- hexagonal germanium(IV) oxide, fluorine interstitial: DFT (r2SCAN) (remark: the spin is unsure; a lower state may be missing) unpaired-spin count for q = +1 0.0, unpaired-spin count for q = 0 1, unpaired-spin count for q = -1 0.0, local magnetic moment on the F atom in charge state 0, within its PAW sphere 0.18 μB
- bixbyite diindium trioxide (No. 206), palladium interstitial: DFT (r2SCAN) (remark: the spin is unsure; a lower state may be missing) unpaired-spin count for q = +4 0.0, unpaired-spin count for q = +3 1, unpaired-spin count for q = +2 2, unpaired-spin count for q = +1 1, unpaired-spin count for q = 0 0.0, local magnetic moment on the Pd atom in charge state +3, within its PAW sphere 0.53 μB
- beta-Si3N4 (P63/m), Se on N's site, on the 2c site with 3 Si neighbours at a mean 1.73 Å: DFT (r2SCAN) unpaired-spin count for q = +2 1, unpaired-spin count for q = +1 0.0, unpaired-spin count for q = -1 0.0, local magnetic moment on the Se atom in charge state +2, within its PAW sphere 0.37 μB
- zinc-blende gallium monophosphide, ruthenium interstitial: DFT (r2SCAN) (remark: the spin is unsure; a lower state may be missing) unpaired-spin count for q = +2 0.0, unpaired-spin count for q = +1 1, unpaired-spin count for q = 0 2, unpaired-spin count for q = -2 0.0, local magnetic moment on the Ru atom in charge state +1, within its PAW sphere 0.75 μB, local magnetic moment on the Ru atom in charge state 0, within its PAW sphere 1.41 μB
- cubic MgO (magnesium monoxide) (No. 225), boron on the oxygen site: DFT (r2SCAN) (remark: the spin is unsure) unpaired-spin count for q = +5 0.0, unpaired-spin count for q = +4 1, unpaired-spin count for q = +3 0.0, unpaired-spin count for q = 0 3, unpaired-spin count for q = -1 2, unpaired-spin count for q = -2 1
- CuAu-ordered GaAlAs2 (P-4m2), Cd on Al's site, an ordered alloy: DFT (r2SCAN) unpaired-spin count for q = 0 1, unpaired-spin count for q = -1 0.0, local magnetic moment on the Cd atom in charge state 0, within its PAW sphere 0.02 μB
- triclinic ordered Hf0.5Zr0.5O2 (No. 2), silicon on the zirconium site, ordered phase of the alloy: DFT (r2SCAN) unpaired-spin count for q = +4 0.0, unpaired-spin count for q = +2 0.0, unpaired-spin count for q = 0 0.0, unpaired-spin count for q = -1 1, unpaired-spin count for q = -2 0.0, local magnetic moment on the Si atom in charge state -1, within its PAW sphere 0.35 μB
- 3C-carborundum (No. 216), iodine on the carbon site: DFT (r2SCAN) unpaired-spin count for q = +3 0.0, unpaired-spin count for q = +2 1, unpaired-spin count for q = +1 0.0, local magnetic moment on the I atom in charge state +2, within its PAW sphere 0.01 μB
- orthorhombic Ta3N5 (tritantalum pentanitride) (No. 63), chromium on the tantalum site, Wyckoff position 8f, coordinated by 6 N at 2.09 Å on average: DFT (r2SCAN) unpaired-spin count for q = +1 0.0, unpaired-spin count for q = 0 1, unpaired-spin count for q = -1 2, unpaired-spin count for q = -2 3, local magnetic moment on the Cr atom in charge state 0, within its PAW sphere 1.17 μB, local magnetic moment on the Cr atom in charge state -1, within its PAW sphere 1.86 μB
- cubic CaF2 (calcium difluoride) (No. 225), oxygen interstitial: DFT (r2SCAN) (remark: the spin is unsure; a lower state may be missing; the guest may have taken a host atom's site) unpaired-spin count for q = -1 1, unpaired-spin count for q = -2 0.0, local magnetic moment on the O atom in charge state -1, within its PAW sphere 0.67 μB
- rhombohedral Sb2Te3 (R-3m), W on Sb's site: r²SCAN+rVV10 (remark: the spin is unsure) unpaired-spin count for q = 0 3, local magnetic moment on the W atom in charge state 0, within its PAW sphere 2.18 μB
- ZB indium monoarsenide, palladium on the indium site: r²SCAN+rVV10 (remark: the spin is unsure; a lower state may be missing) unpaired-spin count for q = 0 1, local magnetic moment on the Pd atom in charge state 0, within its PAW sphere 0.31 μB